DFT results

formula & case & theory & remark & result \\
\hline
hydroxylated m-HfO2(-111) (2.3 terminal OH/nm², 2.3 bridging OH/nm²) & reaction Hf(NMe2)4 → Hf(NMe2)3* + NMe2* (Hf(NMe2)4 = tetrakis(dimethylamido)hafnium) at a full inhibitor layer of aniline (bound by aniline + OH* → C6H6N* + H2O; 4.6 per nm²), less one molecule per cell,, cell footprint 1.31 nm² & HSE06-D3(BJ)//r2SCAN+rVV10 & not checked against measurements; from a constrained structure, not a true saddle & ETS relative to the separated reactants 3.35 eV; Ea from the adsorbed state 4.16 eV; transition-state energy difference between the inhibited and uninhibited surfaces (inhibited − uninhibited, each at its best site) 5.71 eV \\
pristine TiN(100) & inhibitor layer of iodoethane (bound by EtI → C2H5* + I*), 1.78 nm² periodic slab, molecular surface concentration 0.6 nm⁻² & r2SCAN+rVV10 & its electronic state is in doubt & θ_vdW 0.18; D_max of the openings in the layer 9.9 Å; mean molecular height above the surface, measured to the topmost atom 3.9 Å \\
clean W(110) & tetrakis(dimethylamido)hafnium adsorbed on a full inhibitor layer of phenol (bound by phenol → C6H5O* + ½ H2; 2.7 per nm²), less one molecule per cell,, cell footprint 1.48 nm² & r2SCAN+rVV10 & its electronic state is in doubt & minimum H(molecule)–W(surface) distance 2.89 Å; precursor Hf height above the top non-hydrogen atom of the undisturbed layer 3.3 Å; net Bader charge of the adsorbed molecule -0.02 e \\
(101) surface of α-cristobalite SiO2 with an areal chlorine density of 4.9 nm⁻² & reaction RuCp2 → Ru(C5H5)* + C5H5* (opening one of the surface's Si-O bonds; RuCp2 = bis(cyclopentadienyl)ruthenium), cell footprint 1.63 nm² & rev-vdW-DF2//r2SCAN+rVV10 & r2SCAN+rVV10 missed its lab check on barriers; other bonds change too & Ea from the adsorbed state 5.83 eV; ETS relative to the separated reactants 5.41 eV \\
clean Ru(0001) & reaction Hf(NMe2)4 → C8H23HfN4* + H* (by C-H scission; Hf(NMe2)4 = tetrakis(dimethylamido)hafnium) at a full inhibitor layer of (diethylamino)trimethylsilane (bound by SiMe3(NEt2) → SiC7H18N* + ½ H2; 1.9 per nm²), less one molecule per cell,, cell footprint 1.57 nm² & r2SCAN+rVV10 & an unconfirmed saddle & Bader charge of the reacting Ru atom at the transition state 0.04 e; Bader charge of the reacting C atom at the transition state 0.22 e; Bader charge of the reacting H atom at the transition state -0.04 e \\
bare Cu(111) & reaction Ta(NMe2)5 → C10H29N5Ta* + H* (by C-H scission; Ta(NMe2)5 = pentakis(dimethylamido)tantalum) at a full inhibitor layer of aniline (bound by aniline → C6H6N* + ½ H2; 5.4 per nm²), less one molecule per cell,, 1.48 nm² cell & rev-vdW-DF2//r2SCAN+rVV10 & not checked against measurements; from a constrained structure, not a true saddle & ETS relative to the separated reactants 3.24 eV; Ea from the adsorbed state 3.82 eV; transition-state energy difference between the inhibited and uninhibited surfaces (inhibited − uninhibited, each at its best site) 3.58 eV \\